We ran MACE-MPA-0 (machine-learned potential) on VWGeSi3 (Amm2) and found that its minimum optical phonon frequency ω_min at the Γ point (imaginary modes negative) is 144.1 cm^-1.

We ran DFT-PBEsol on AgBiSTe (P4/nmm) and found that its minimum optical phonon frequency ω_min at the Γ point (imaginary modes negative) is 16.14 cm^-1.